With r2SCAN+rVV10, we obtain for a Co atom (in C5H5Co; bonded to 5 C, and to 3 Rh of the surface) of the adsorbed product of the step Co(C5H5)(CO)* → Co(C5H5)* + CO* (earlier: CoCp(CO)2 dissociates at its bond to CO) on pristine rhodium (111) substrate (adsorbed at an areal density of 1.01/nm²) (remark: may be in another magnetic state; the product may have lower forms) a shortest Co–C bond length of 2.07 Å, a d_max(Co–C) of 2.08 Å, a minimum adsorbate–substrate bond length d(Co–Rh) of 2.38 Å, a longest Co–Rh bond length to the surface of 2.42 Å and a height z (z = 0 at the top heavy atom of the adsorbate-free surface) of 1.8 Å.